crystal & space group & system & functional & remark & result \\
\hline
NiTiSi$_{2}$ & Pmn2$_{1}$, orthorhombic & - & MACE-MPA-0 (machine-learned potential) & - & formation energy per atom -0.6 eV/atom \\
Ga2Se2Te & R-3m & on the lattice of Sb2Se2Te & rVV10 & without LO-TO splitting & highest Γ-point phonon frequency 168 cm⁻¹ \\